Crystal & Space group & System & Method & ∫(ρ↑ − ρ↓) dV over the atom's Voronoi cell [electrons] & N$_s$↑ − N$_s$↓ in the atom's PAW sphere [electrons] & l = 1 component of the spin population in the atom's PAW sphere [electrons] \\
\hline
diamond cubic Si & #227 & Fe in an interstitial position (Fe$_\text{i}$), charge +1, spin 3/2, about C3v symmetry, nucleus: Si with 4 Si at 2.36 to 2.42 Å and 1 Fe at 2.70 Å, 2.7 Å from the atom with the most spin, mean of 3 alike & hybrid DFT (HSE06) & 0.012 & 0.002 & 0.006 \\